atomic F adsorbed on bare Cu(100), coverage 0.99 per nm²
functional: rev-vdW-DF2
shortest bond from adsorbate F to surface Cu: 1.97 angstrom